At the TASK level, Zn incorporated on the Al sublattice in Al2CaB2O7 in #155 (1 in every 8 substituted) shows a M_tot per cell of 0.998 Bohr magnetons and a maximum spin magnetic moment on a single atom of 0.373 Bohr magnetons.